Calculated properties

With r²SCAN and HSE06, we obtain for BiTiRuO<sub>6</sub> (P312, no. 149) (remark: signs depend on the cell's orientation) a piezoelectric strain tensor component d<sub>14</sub> of -11.6 pC/N and a piezoelectric strain tensor component d<sub>22</sub> of 6.7 pC/N.
With r2SCAN meta-GGA, we obtain for BeSiAsP (Cc) (remark: signs depend on the cell's orientation) a piezoelectric strain tensor component d<sub>11</sub> of -0.3 pC/N, a piezoelectric strain tensor component d<sub>12</sub> of -0.1 pC/N, a piezoelectric strain tensor component d<sub>13</sub> of 0.0 pC/N, a piezoelectric strain tensor component d<sub>15</sub> of 2.1 pC/N, a piezoelectric strain tensor component d<sub>24</sub> of -2.1 pC/N and a piezoelectric strain tensor component d<sub>26</sub> of 0.1 pC/N.
Calculations on CoV<sub>5</sub>O<sub>12</sub> (P1, no. 1) with r²SCAN+U and HSE06 (remark: signs depend on the cell's orientation) yield a piezoelectric strain tensor component d<sub>21</sub> of -0.8 pC/N, a piezoelectric strain tensor component d<sub>22</sub> of 5.5 pC/N, a piezoelectric strain tensor component d<sub>23</sub> of -0.8 pC/N, a piezoelectric strain tensor component d<sub>24</sub> of -2.7 pC/N, a piezoelectric strain tensor component d<sub>25</sub> of 2.2 pC/N and a piezoelectric strain tensor component d<sub>26</sub> of 3.0 pC/N.
With PBEsol+U, we obtain for AgBiFe2O6(O2) (P1) (remark: signs depend on the cell's orientation) a piezoelectric strain tensor component d<sub>21</sub> of -4.1 pC/N, a piezoelectric strain tensor component d<sub>22</sub> of -14.3 pC/N, a piezoelectric strain tensor component d<sub>23</sub> of 10.2 pC/N, a piezoelectric strain tensor component d<sub>24</sub> of -39.5 pC/N, a piezoelectric strain tensor component d<sub>25</sub> of -13.1 pC/N and a piezoelectric strain tensor component d<sub>26</sub> of 14.7 pC/N.
Calculations on PdCrSnO<sub>6</sub> (P4<sub>2</sub>nm, no. 102) with r²SCAN and PBEsol+U (remark: signs depend on the cell's orientation) yield a piezoelectric strain tensor component d<sub>15</sub> of -6.2 pC/N, a piezoelectric strain tensor component d<sub>31</sub> of -0.4 pC/N and a piezoelectric strain tensor component d<sub>33</sub> of 0.5 pC/N.
Calculations on AgMg<sub>2</sub>InS<sub>4</sub> (Cm, no. 8) with r2SCAN meta-GGA (remark: signs depend on the cell's orientation) yield a piezoelectric strain tensor component d<sub>31</sub> of 8.7 pC/N, a piezoelectric strain tensor component d<sub>32</sub> of -2.3 pC/N, a piezoelectric strain tensor component d<sub>33</sub> of -4.1 pC/N and a piezoelectric strain tensor component d<sub>35</sub> of 3.1 pC/N.
Calculations on W<sub>2</sub>SeS<sub>3</sub> (P-6m2, no. 187) with r²SCAN+rVV10 and r²SCAN (remark: signs depend on the cell's orientation) yield a piezoelectric strain tensor component d<sub>22</sub> of 0.0 pC/N.
With r²SCAN+rVV10 and r²SCAN, we obtain for LaGaSe<sub>2</sub> (Pm, no. 6) (remark: signs depend on the cell's orientation) a piezoelectric strain tensor component d<sub>11</sub> of 7.8 pC/N, a piezoelectric strain tensor component d<sub>12</sub> of -10.0 pC/N, a piezoelectric strain tensor component d<sub>13</sub> of 1.9 pC/N, a piezoelectric strain tensor component d<sub>15</sub> of 0.9 pC/N, a piezoelectric strain tensor component d<sub>24</sub> of -10.4 pC/N and a piezoelectric strain tensor component d<sub>26</sub> of -5.5 pC/N.